Simulation summary

amorphous In-Zn-O with In:Zn = 5:1, O atom (of a hydroxyl; neighbours In at 2.16 Å (which has 6 O), In at 2.25 Å (5 O); H at 0.981 Å; 0.98 Å from the defect) at interstitial H (charge +1; as a hydroxyl; nearest metals In at 2.6 Å, In at 2.6 Å, In at 2.6 Å, In at 2.8 Å and In at 3.4 Å) by DFT (r2SCAN) (remark: such values missed their lab check; a learned potential made the glass) -> quadrupole coupling C_Q of ¹⁷O -5.30 MHz, field-gradient asymmetry η 0.78
amorphous In-Ga-Zn-O (In:Ga:Zn = 3:2:1), O atom (bonded to 1 In and 2 Ga; 2.39 Å from the defect) at an O vacancy (charge +2; the missing O was bonded to 1 In and 2 Ga; nearest metals Ga at 1.7 Å, In at 2.3 Å, Ga at 2.9 Å, Ga at 3.0 Å and In at 3.5 Å) by HSE06 on r²SCAN geometries (remark: such values missed their lab check; a learned potential made the glass) -> quadrupole coupling C_Q of ¹⁷O 5.19 MHz
amorphous In-Ga-Zn-O (In:Ga:Zn = 10:1:1), O atom (bonded to 4 In; 3.52 Å from the defect) at interstitial H (charge -1; as H on metal; nearest metals Zn at 1.8 Å, In at 1.9 Å, In at 2.9 Å, In at 3.3 Å and In at 3.4 Å) by LAK on r²SCAN geometries (remark: such values missed their lab check; a learned potential made the glass; the structure isn't a minimum in HSE06; usually not the lowest form at this charge) -> quadrupole coupling C_Q of ¹⁷O -2.65 MHz
amorphous Ga-Zn-O with Ga:Zn = 2:1, O atom (bonded to 2 Ga and 1 Zn; 2.91 Å from the defect) at an O vacancy (charge 0; the missing O was bonded to 2 Ga and 1 Zn; nearest metals Ga at 1.5 Å, Ga at 1.6 Å, Zn at 3.3 Å, Ga at 3.3 Å and Ga at 3.5 Å) by HSE06 on r²SCAN geometries (remark: such values missed their lab check; a learned potential made the glass) -> quadrupole coupling C_Q of ¹⁷O 3.34 MHz